We ran r2SCAN on the neutral point defect $\mathrm{H_{i}}$ in Cs$_{2}$ZnF$_{5}$ (P4/mmm) (supercell of 32 atoms) (remark: doubtful: the average over energy may be far from the value at the Fermi level itself, and can even change the other way) and found that its electronic DOS in a window of about ±0.4 eV centered on the Fermi energy is 0.468 states/eV per atom.

When a (010)-oriented Cs$_{2}$NaVO$_{4}$ surface (P2$_{1}$/m) (slab thickness = 12.3 Å) is calculated with r²SCAN+D3(BJ), the calculated energy gap is 4.09 eV.

When a neutral Pd-on-Zr antisite (13-fold site) in Zr4PdAg (P4/mmm) (24-atom cell, from the pure elements) is calculated with r²SCAN+D3(BJ), the energy of formation is 0.63 eV.

When a neutral Sn vacancy (site 4 of 7) in SnGe (R3m) (42-atom cell, Sn-rich) is calculated with r2SCAN, the energy of formation is 1.18 eV.

When the point defect $\mathrm{Cr_{Mo}}$ in La$_{2}$MoO$_{6}$ (P2$_{1}$/c) (on 1 of 4 sublattice sites) is calculated with WC (remark: doubtful: it includes the strain energy of another functional's geometry), the ΔE$_{sub}$ is 1.82 eV.

When Mg$_{6}$TeSe$_{5}$ (C2/m) is calculated with r2SCAN, the ΔH$_{f}$ is -1.36 eV atom⁻¹.

When the neutral point defect $\mathrm{Pd_{Au}}$ in Pd$_{4}$Au (Immm) (supercell of 35 atoms) is calculated with r2SCAN, the average outward breathing displacement of the defect's nearest neighbours is -0.017 Å and the maximum host-atom displacement is 0.019 Å.

We ran r2SCAN on a (100)-oriented YbFe$_{2}$Ge$_{2}$ surface (I4/mmm) (slab thickness = 7.7 Å) (remark: doubtful) and found that its WF is 3.99 eV.